Calculated properties

When triclinic RbPa2Br8 (space group P-1, No. 2) is calculated with r2SCAN+rVV10, the protactinium site moment is 1.31 Bohr magnetons.
When monoclinic Rb2NpI2Br4 (space group C2/m, No. 12) is calculated with r2SCAN+rVV10, the modulus of the Np atomic spin moment with SO coupling is 2.83 Bohr magnetons.